Calculations on an antiparallel bilayer of GaSe-type AlS on HfS2 sliding from AbC AccA to AbC BaaB stacking (stacking listed bottom to top, anions in uppercase, layers strained to a common in-plane lattice constant) with DFT-LDA (remark: not checked against measurements; the LDA lacks long-range dispersion) yield an interlayer binding energy (in AbC AccA stacking) of 10.44 meV/Å².
With DFT-LDA, we obtain for an antiparallel bilayer of CdI2-type ZnBr2 on HfSe2 sliding from AbC AcB to AbC BaC stacking (stacking listed bottom to top, anions in uppercase, layers strained to a common in-plane lattice constant) (remark: not checked against measurements; the LDA lacks long-range dispersion) an interlayer binding energy per area in AbC AcB stacking of 9.77 meV Å⁻².
With DFT-LDA, we obtain for a 0°-aligned MgBr2-on-ZrSe2 heterobilayer shifting laterally from AbC AbC to AbC BcA registry (stacking listed bottom to top, anions in uppercase, layers strained to a common in-plane lattice constant) (remark: not checked against measurements; the LDA lacks long-range dispersion) a binding energy between the layers in AbC AbC stacking of 9.42 meV Å⁻².
With rev-vdW-DF2, we obtain for WS2 (5L, AbA-BcB-AbA-BcB-CaC) (sites labeled bottom to top, uppercase for anions and lowercase for cations) (remark: not checked against measurements; this method probably binds layers somewhat too strongly) an interlayer binding energy per interface of 22.54 meV Å⁻².
With rev-vdW-DF2, we obtain for AbA CaC AbA CaC AbA-stacked 5-layer WSe2 (sites labeled bottom to top, uppercase for anions and lowercase for cations) (remark: not checked against measurements; sensitive to the choice of valence shells) an interlayer binding energy per interface of 22.47 meV Å⁻².
Calculations on 3-layer MoSe2 with AbA CaC AbA stacking (sites labeled bottom to top, uppercase for anions and lowercase for cations) with rev-vdW-DF2 (remark: not checked against measurements; sensitive to the choice of valence shells) yield an interlayer binding energy per interface of 22.57 meV Å⁻².
Calculations on a bilayer of GaSe-type Ga2SSe (Se-Ga-Ga-S from the bottom) on HfS2 sliding from AbC AbbA to AbC BccB stacking (stacking listed bottom to top, anions in uppercase, layers strained to a common in-plane lattice constant) with DFT-LDA (remark: not checked against measurements; the LDA lacks long-range dispersion) yield an interlayer binding energy (in AbC AbbA stacking) of 10.94 meV/Å².
Calculations on a bilayer of WSiGeN4 (N-Ge-N-W-N-Si-N from the bottom) on WSiGeN4 (N-Si-N-W-N-Ge-N from the bottom) sliding from AbBcBbA BaAcAaB to AbBcBbA CbBaBbC stacking (sites labeled bottom to top, uppercase for anions and lowercase for cations) with optB86b-vdW (remark: not checked against measurements; this method probably binds layers somewhat too strongly) yield an interlayer binding energy (in AbBcBbA BaAcAaB stacking) of 28.05 meV/Å², a sliding barrier (out of AbBcBbA BaAcAaB stacking) of 33.53 meV per unit cell, a sliding barrier per area (out of AbBcBbA BaAcAaB stacking) of 4.426 meV/Å² and a sliding barrier (out of AbBcBbA CbBaBbC stacking) of 1.83 meV per unit cell.
Calculations on a 4-layer GaS stack with AbbA BccB AbbA BaaB stacking (sites labeled bottom to top, uppercase for anions and lowercase for cations) with DFT-LDA (remark: not checked against measurements; the LDA lacks long-range dispersion) yield an interlayer binding energy per interface of 8.46 meV Å⁻².
With optB86b-vdW, we obtain for a parallel bilayer of CdI2-type CaBr2 sliding from AbC AbC to AbC BcA stacking (sites lettered from the bottom, anions in capitals) (remark: not checked against measurements; sensitive to the choice of valence shells) an interlayer binding energy (in AbC BcA stacking) of 13.56 meV/Å², a sliding barrier out of AbC BcA stacking of 15.54 meV per unit cell, a sliding barrier per area (out of AbC BcA stacking) of 1.015 meV/Å², an interlayer sliding barrier out of the AbC AbC stacking of 14.85 meV per unit cell and a peak interlayer shear stress (out of AbC BcA stacking) of 211 MPa.
Calculations on the SnSSe-on-ZrSe2 bilayer, with the SnSSe layer ordered Se-Sn-S upward, going from AbC AcB to AbC BaC stacking by sliding (stacking listed bottom to top, anions in uppercase, layers strained to a common in-plane lattice constant) with r²SCAN+rVV10 (remark: not checked against measurements) yield an interlayer binding energy per area in AbC AcB stacking of 17.07 meV Å⁻², a ΔE_slide out of the AbC AcB stacking configuration of 22.42 meV per unit cell, a sliding barrier per area out of AbC AcB stacking of 1.829 meV Å⁻², a ΔE_slide out of the AbC BaC stacking configuration of 7.40 meV per unit cell and a theoretical interlayer shear strength, sliding out of AbC AcB stacking of 377 MPa.
Calculations on monolayer boron phosphide on a polar monolayer of CuInP2Se6 (2×2 on 1×1 cells, the polar layer strained to fit, the polar layer's dipole away from boron phosphide, which lies on its side without the Cu) with optB86b-vdW (remark: not checked against measurements; sensitive to the choice of valence shells) yield an E_b of 18.94 meV Å⁻² and a perpendicular distance between facing atomic planes of neighbouring layers of 3.610 angstrom.
Calculations on ML HfS2 atop polar ML CuInP2Se6 (√3×√3 supercell stacked on 1×1 with a 30° rotation, lattice mismatch taken up by the polar layer, whose dipole points away from the HfS2 on its side without Cu) with r²SCAN+rVV10 (remark: not checked against measurements) yield an E_b of 17.09 meV Å⁻², a perpendicular distance between facing atomic planes of neighbouring layers of 3.170 angstrom, a V(top vacuum) − V(bottom vacuum) of -0.438 V and a number of electrons transferred per unit area from the polar layer to HfS2 of 2.21 ×10¹² cm⁻².